HSE06@PBE gives Bi6Te5Se (space group P3m1) (-3% equibiaxial strain in (0001), other strain components zero) (remark: doubtful: the k-points may have missed a band edge, or a crossing of bands) a computed VBM–CBM gap of 0.24 eV.
r2SCAN meta-GGA predicts that HfMoN2 (space group P-6) (+1% uniaxial strain along [0001]) has a computed VBM–CBM gap of 0.00 eV.
r2SCAN meta-GGA gives GaPb3PO7 (space group P6_3mc) a computed VBM–CBM gap of 2.95 eV.
rev-vdW-DF2 predicts that Nb2CuRu (space group P4/mmm) has a computed VBM–CBM gap of 0.00 eV.
GW (G0W0@LDA) predicts that wurtzite beryllium telluride (ε_biax = -1.2% in the (0001) plane) has a computed VBM–CBM gap of 3.02 eV. Experiment gives unstrained BeTe (F-43m) a band gap of 2.8 eV.
DFT-LDA gives ilmenite NaBiO3 (space group R-3) (+5.4% shear strain between [11-20] and [1-100]) a computed VBM–CBM gap of 1.11 eV. Measurements on unstrained NaBiO3 (R-3) find a band gap of 2.62 eV.
optB88-vdW predicts that NiPdRuSi6 (space group Imm2) has a computed VBM–CBM gap of 0.00 eV.
PBE0 gives Ca3P2 (space group P-3m1) a computed VBM–CBM gap of 2.29 eV.
DFT (PBEsol) predicts that ordered Hf0.25Ti0.75 (space group P-6m2) (in the HfZr3 lattice) has a computed VBM–CBM gap of 0.00 eV.
revPBE+D3(BJ) gives GaIn2Sb2P (space group Cm) a computed VBM–CBM gap of 0.00 eV.
HSE06@PBE gives Al4GaInN6 (space group Cm) a computed VBM–CBM gap of 3.71 eV.
DFT (PBE) predicts that ordered Ba0.5Sr0.5ZrO3 (space group Amm2) has a computed VBM–CBM gap of 3.14 eV.